Simulation summary

Compound & Symmetry & System & Method & WF [eV] \\
\hline
Co7Ge6Sc4 & Im-3m, No. 229 & (110) surface plane, terminated by a half-occupied layer of Co over 2 Ge & r2SCAN & 4.44 \\
Ba2InGa3Al4 & P-4m2 & (112) surface, ending in GaAl over Ba2InGaAl2 & r2SCAN & 3.59 \\